At the PBEsol on HSE06 geometries level, a defect pair of Zn on a lattice site and Sn on a lattice site (Zn_Si–Sn_Si) in diamond cubic Si (q = -1, S = 1/2, approximately C_3v symmetry) shows a total spin-up minus spin-down population of the Si atoms of 0.65 electrons, a total spin-up minus spin-down population of the Sn atoms of 0.23 electrons and a total spin-up minus spin-down population of the Zn atoms of 0.12 electrons.